First-principles data

[LDA + Landauer transport] Ni at the Σ5 (210)[001] symmetric tilt grain boundary of Rh (fcc), substituting for Rh, 3.1 solute atoms per nm² (remark: the same calculation in r2SCAN missed its lab check on pure metals' clean boundaries; what a magnetic solute adds depends strongly on the functional; the functionals differ on the solute's moment; may not be converged; its magnetic state is unsure): specific resistance added to the clean boundary's = 0.099 fΩ m², specific resistance = 0.415 fΩ m², mean electron reflection probability = 49.3 %, Landauer conductance per area = 1.189 ×10¹⁵ S/m²
[r²SCAN + Landauer transport] C_i at the Σ5 (310)[001] STGB in RuAl (CsCl type), 1.18 solute atoms per nm² (remark: this method missed its lab check on pure metals' clean boundaries; may not be converged): specific resistance added to the clean boundary's = -0.27 fΩ m², specific resistance = 2.12 fΩ m², mean electron reflection probability = 73.5 %, Landauer conductance per area = 0.3462 ×10¹⁵ S/m²
[LAK + Landauer transport] interstitial H at the Σ3 (112)[1-10] symmetric tilt grain boundary in L12 Al3Sc, 0.61 solute atoms per nm² (remark: the same calculation in r2SCAN missed its lab check on pure metals' clean boundaries; may not be converged): specific resistance added to the clean boundary's = 0.020 fΩ m², specific resistance = 1.80 fΩ m², mean electron reflection probability = 50.2 %, Landauer conductance per area = 0.2792 ×10¹⁵ S/m²
[LAK + Landauer transport] Cu at the (10-11)[1-210] symmetric tilt grain boundary in hcp Ru, substituting for Ru, 2.53 solute atoms per nm² (remark: the same calculation in r2SCAN missed its lab check on pure metals' clean boundaries; may not be converged): specific resistance added to the clean boundary's = 0.193 fΩ m², specific resistance = 0.481 fΩ m², mean electron reflection probability = 43.9 %, Landauer conductance per area = 0.9136 ×10¹⁵ S/m²
[r²SCAN + Landauer transport] interstitial O at the (131) twin boundary in C54 TiSi2, 2.74 solute atoms per nm², with a the shortest axis and c the longest (remark: this method missed its lab check on pure metals' clean boundaries; may not be converged): specific resistance added to the clean boundary's = -0.13 fΩ m², specific resistance = 1.81 fΩ m², mean electron reflection probability = 53.1 %, Landauer conductance per area = 0.2928 ×10¹⁵ S/m²
[r²SCAN + Landauer transport] Si substituting for Al at the Σ3 (111)[1-10] symmetric tilt grain boundary in CsCl-type NiAl, 7.04 solute atoms per nm² (remark: this method missed its lab check on pure metals' clean boundaries; may not be converged): specific resistance added to the clean boundary's = 0.213 fΩ m², specific resistance = 0.913 fΩ m², mean electron reflection probability = 49.6 %, Landauer conductance per area = 0.5438 ×10¹⁵ S/m²
[PBEsol + Landauer transport] O at the Σ3 (111)[1-10] symmetric tilt grain boundary in bcc W, interstitial, 5.75 solute atoms per nm² (remark: the same calculation in r2SCAN missed its lab check on pure metals' clean boundaries; the functionals differ widely on the added resistance; may not be converged): specific resistance added to the clean boundary's = -0.19 fΩ m², specific resistance = 1.22 fΩ m², mean electron reflection probability = 53.2 %, Landauer conductance per area = 0.4352 ×10¹⁵ S/m²
[r²SCAN + Landauer transport] B solute at the fcc Ir Σ3 (112)[1-10] STGB, interstitial, 2.76 solute atoms per nm² (remark: this method missed its lab check on pure metals' clean boundaries; may not be converged): specific resistance added to the clean boundary's = -0.050 fΩ m², specific resistance = 0.525 fΩ m², mean electron reflection probability = 51.2 %, Landauer conductance per area = 0.9759 ×10¹⁵ S/m²
[r²SCAN + Landauer transport] Mn at the Σ17 (410)[001] symmetric tilt grain boundary in fcc Cu, substituting for Cu, 3.79 solute atoms per nm² (remark: this method missed its lab check on pure metals' clean boundaries; the functionals differ widely on the added resistance; what a magnetic solute adds depends strongly on the functional; may not be converged): specific resistance added to the clean boundary's = 0.031 fΩ m², specific resistance = 0.160 fΩ m², mean electron reflection probability = 15.4 %, Landauer conductance per area = 0.9607 ×10¹⁵ S/m²
[LAK + Landauer transport] bcc Mo asymmetric Σ75 (3 -4 0)/(2 -11 10) GB, 52.2° misorientation, with interstitial F, site ranked 2 of 129 from the most stable by a learned potential, 0.67 solute atoms per nm² (remark: the same calculation in r2SCAN missed its lab check on pure metals' clean boundaries): specific resistance added to the clean boundary's = 0.040 fΩ m², specific resistance = 1.04 fΩ m², mean electron reflection probability (incident from the (3 -4 0) grain) = 54.5 %, mean electron reflection probability (incident from the (2 -11 10) grain) = 53.8 %, Landauer conductance per area = 0.5212 ×10¹⁵ S/m²
[r²SCAN + Landauer transport] Al substituting for Cu at the (211) twin boundary in θ-CuAl2, 2.71 solute atoms per nm² (remark: this method missed its lab check on pure metals' clean boundaries; may include another fault beside the boundary; may not be converged): specific resistance added to the clean boundary's = 0.053 fΩ m², specific resistance = 0.967 fΩ m², mean electron reflection probability = 47.9 %, Landauer conductance per area = 0.4953 ×10¹⁵ S/m²
[PBEsol + Landauer transport] interstitial N at the (101) twin boundary in MnP-type NiSi, 1.98 solute atoms per nm² (remark: the same calculation in r2SCAN missed its lab check on pure metals' clean boundaries; a lower structure may exist; may not be converged): specific resistance added to the clean boundary's = 1.04 fΩ m², specific resistance = 2.64 fΩ m², mean electron reflection probability = 62.6 %, Landauer conductance per area = 0.2368 ×10¹⁵ S/m²